Calculated properties

1. bare Pt(111) surface, reaction CCTBA → CO* + C11H10Co2O5* (dissociative adsorption), 1.07 nm² slab cell: r²SCAN+rVV10 (remark: its electronic state is in doubt) net Bader charge of the reacting Pt atom at the saddle point 0.04 e, net Bader charge of the reacting Co atom at the saddle point 0.61 e, net Bader charge of the reacting C atom at the saddle point 1.03 e